[PBEsol] rhombohedral ordered Mg0.25Hg0.5Zn0.25Se in R3m (remark: without LO-TO splitting): ω_max(Γ) = 290 cm^-1
[PET-OMat-S (machine-learned potential)] tetragonal Al2CS in P-4m2 (remark: without LO-TO splitting): ω_max(Γ) = 695 cm^-1
[PBEsol+D3(BJ)-ATM] trigonal Sr3Ta2TiO9 in P-3m1 (remark: without LO-TO splitting): ω_max(Γ) = 792 cm^-1
[PBEsol] tetragonal V5Ru3 in P4/mmm (remark: without LO-TO splitting): ω_max(Γ) = 324 cm^-1